formula & case & functional & remark & result \\
\hline
I4/mmm WSi2(110) on P63mc ZnS(0001)A [4H polytype] & - & r²SCAN+rVV10 & this method failed a lab check: work of separation & work of separation W$_{sep}$ 1.38 J/m^2 \\
Mg$_{4}$Nb$_{2}$O$_{9}$(0001) [P$\bar{3}$c1]/cadmium telluride (111)B [F$\bar{4}$3m] interface & - & r²SCAN+rVV10 & - & work of separation W$_{sep}$ 0.75 J/m^2; shortest distance across the interface 2.23 Å; dipole-induced potential shift at the interface -0.49 eV \\
I4/mcm Ta2Si(101) on P4/nmm Ba2OTe(001) & - & r²SCAN+rVV10 with HSE06 band edges & this method failed a lab check: a barrier's change between two metals on one substrate & Schottky barrier to the conduction band 0.49 eV; Schottky barrier to the valence band 1.92 eV \\
Hg0.3125Zn0.1875Cd0.5Te/CdS0.0625Te0.9375 on Cd0.3125Mg0.6875Te(110) & - & HSE06+SOC & - & conduction-band edge of CdS$_{0.0625}$Te$_{0.9375}$ above that of Hg$_{0.3125}$Zn$_{0.1875}$Cd$_{0.5}$Te 0.213 eV; valence-band edge of Hg$_{0.3125}$Zn$_{0.1875}$Cd$_{0.5}$Te above that of CdS$_{0.0625}$Te$_{0.9375}$ 0.193 eV; calculated E$_{g}$(Hg$_{0.3125}$Zn$_{0.1875}$Cd$_{0.5}$Te) 0.789 eV; calculated E$_{g}$(CdS$_{0.0625}$Te$_{0.9375}$) 1.195 eV \\
YGa/germanium(111) stack & - & r2SCAN meta-GGA & - & interfacial energy 0.12 J/m^2 \\
Ge/Si(001) heterostructure with an interfacial Ge or Si atom replaced by Sb & 1.69×10¹⁴ cm⁻² & HSE06 hybrid DFT & - & ΔE vs. main interface site (Si site, Si interior) -0.03 eV; ΔE (substituting for Si in Si atomic layer 3, relative to the main interface site) 0.00 eV; relative energy E$_{rel}$ on a lattice site in the 1st atomic plane of Si (main interface site taken as zero) 0.03 eV; ΔE vs. main interface site (Ge site, Ge interior) 0.15 eV \\
silver aluminum sulfide (101) [I$\bar{4}$2d] on top of magnesium silicon arsenide (101) [I$\bar{4}$2d], coincidence cell 2 & - & r²SCAN+rVV10 & this method missed its lab check & valence-band edge of AgAlS$_{2}$ above that of MgSiAs$_{2}$ -0.32 eV; conduction-band edge of AgAlS$_{2}$ above that of MgSiAs$_{2}$ 0.76 eV \\
a-MgO on top of InGaSb$_{2}$ & - & dielectric-dependent PBE0 & a learned potential made the glass; this method failed its lab check & calculated insulator band gap 5.660 eV \\
LaMg(110) [Pm$\bar{3}$m]/indium monoselenide (0001) [P6$_{3}$/mmc] interface & - & r²SCAN+rVV10 & - & shortest distance across the interface 2.52 Å; dipole-induced potential shift at the interface -1.82 eV \\
P6/mmm La10Si8O3(10-10) on P63/mmc Hf(0001) & - & r²SCAN+rVV10 & - & work of separation W$_{sep}$ 2.61 J/m^2; shortest distance across the interface 2.77 Å; work function of La$_{10}$Si$_{8}$O$_{3}$ minus that of Hf -1.65 eV \\
zinc tin phosphide (100) [I$\bar{4}$2d]/Si$_{3}$Ge(110) [P$\bar{4}$m2] [diamond structure (100)] interface, coincidence cell 2 & - & r²SCAN+rVV10 & - & minimum film–substrate interatomic distance 2.28 Å \\
P42/nmc HfO2(101) on I-42d ZnSnSb2(101) & - & r²SCAN+rVV10 with HSE06 band edges & - & valence-band edge of HfO$_{2}$ above that of ZnSnSb$_{2}$ -4.27 eV; conduction-band edge of HfO$_{2}$ above that of ZnSnSb$_{2}$ 1.67 eV \\
a-ZrO$_{2}$ with a crystalline TaVC$_{2}$ metal gate, interfacial oxygen 4.5 nm⁻² & - & r²SCAN with HSE06 band edges & a learned potential made the glass; doubtful & Schottky barrier to the valence band 4.031 eV \\
indium phosphide (110) [F$\bar{4}$3m]/boron nitride (0001) [P6$_{3}$/mmc] interface & - & r²SCAN+rVV10 & - & work of separation W$_{sep}$ 0.25 J/m^2; shortest distance across the interface 3.40 Å; dipole-induced potential shift at the interface 0.29 eV \\
film of tungsten(110) on wurtzite-type beryllium oxide (10$\bar{1}$0) & - & r²SCAN+rVV10 & - & interface distance d$_{int}$ 2.26 Å \\
P42/mnm TaO2(100) on R-3m YOF(0001) & - & r²SCAN+rVV10 & this method failed a lab check: work of separation & work of separation W$_{sep}$ 1.02 J/m^2 \\
a-Lu$_{0.6}$Y$_{0.4}$O$_{1.29}$N$_{0.14}$ on top of 4H-SiC & - & r²SCAN with hybrid band edges & a learned potential made the glass & VBO (barrier for holes from 4H-SiC into Lu$_{0.6}$Y$_{0.4}$O$_{1.29}$N$_{0.14}$) 1.163 eV \\
Au(001) on CaO(110) (rock salt structure) & - & r²SCAN+rVV10 & this method failed a lab check: a work of adhesion's change between two substrates & work of separation W$_{sep}$ 1.45 J/m^2; adhesion work (no more than twice the surface energy of the metal) 1.45 J/m^2; contact angle θ 88 ° \\
TiZn2 on 6H-SiC(0001) & - & r2SCAN meta-GGA & - & interfacial energy 1.05 J/m^2 \\
film of iridium(001) on scheelite-type strontium molybdate (112) & - & r²SCAN+rVV10 with HSE06 band edges & - & Schottky barrier to the conduction band 1.64 eV \\
a-HfO$_{2}$ with a crystalline tantalum trialuminide metal gate, interfacial oxygen 4.5 nm⁻² & - & r2SCAN meta-GGA & a learned potential made the glass & work function Φ of the detached electrode 4.570 eV; unrelaxed W$_{ad}$ 2.672 J/m^2 \\
indium monoselenide (0001) [R3m]/scandium oxysulfide (0001) [P6$_{3}$/mmc] interface & - & r²SCAN+rVV10 & - & work of separation W$_{sep}$ 0.26 J/m^2; shortest distance across the interface 3.22 Å; dipole-induced potential shift at the interface -0.09 eV \\
InP$_{0.3125}$As$_{0.6875}$–indium arsenide heterointerface, strained to AlSb (001) & - & HSE06+SOC & - & conduction-band edge of InAs above that of InP0.3125As0.6875 -0.141 eV; valence-band edge of InP0.3125As0.6875 above that of InAs -0.055 eV; calculated E$_{g}$(InP0.3125As0.6875) 0.371 eV; calculated E$_{g}$(InAs) 0.175 eV \\
Ti$_{3}$AlN(110) [Pm$\bar{3}$m]/Sc$_{4}$C$_{3}$(110) [I$\bar{4}$3d] interface & - & r²SCAN+rVV10 & - & shortest distance across the interface 2.05 Å \\
scandium diboride/germanium(111) stack & - & r²SCAN with HSE06 band edges & this method failed its lab check & Schottky barrier to the conduction band 0.34 eV; Schottky barrier to the valence band 0.31 eV \\
nickel disilicide (111)/ML titanium trisulfide junction & - & r²SCAN+rVV10 with HSE06 band edges & the sheet didn't stay whole; this method failed a lab check: a barrier's change between two contacts, against spectra & Schottky barrier to the conduction band 0.303 eV; Schottky barrier to the valence band 0.813 eV \\
Pt3Sn(111) on Ga2O3(010) (β-gallia structure) & - & r²SCAN+rVV10 & this method failed a lab check: a work of adhesion's change between two substrates & work of separation W$_{sep}$ 1.63 J/m^2; adhesion work (no more than twice the surface energy of the metal) 1.63 J/m^2; contact angle θ 93 ° \\
Im-3m Fe(100) on Fm-3m InTe(100) & - & r²SCAN+rVV10 & - & work of separation W$_{sep}$ 1.67 J/m^2; shortest distance across the interface 2.62 Å; work function of Fe minus that of InTe -0.44 eV \\
LaPd$_{3}$(111) [Pm$\bar{3}$m]/boron nitride (0001) [P6$_{3}$/mmc] interface & - & r²SCAN+rVV10 & - & shortest distance across the interface 3.10 Å; dipole-induced potential shift at the interface 0.82 eV \\
Bi$_{3}$Se$_{4}$(0001) [R$\bar{3}$m]/tantalum monoboride (001) [Cmcm] interface & - & r²SCAN+rVV10 & - & work of separation W$_{sep}$ 2.01 J/m^2; shortest distance across the interface 2.27 Å; work function of Bi$_{3}$Se$_{4}$ minus that of TaB 0.97 eV \\
Ca2In on AlGaN2(0001) & - & r²SCAN with HSE06 band edges & this method failed its lab check & Schottky barrier to the conduction band 1.87 eV; Schottky barrier to the valence band 2.32 eV \\
F-43m GaAs(110) on F-43m CdS(110) & - & r²SCAN+rVV10 with HSE06 band edges & this method missed its lab check & conduction-band edge of GaAs above that of CdS 0.59 eV \\